AgPb$_4$O$_4$Cl (P4/n) by r2SCAN+rVV10 -> K$_0$ 24 GPa
EuDyCuS$_3$ (Pnma) by r²SCAN -> K$_0$ 61 GPa
CrNi2Pd (P4/mmm) by r²SCAN -> K$_0$ 175 GPa
Hf$_3$VMn$_8$ (P3m1) by r²SCAN -> K$_0$ 88 GPa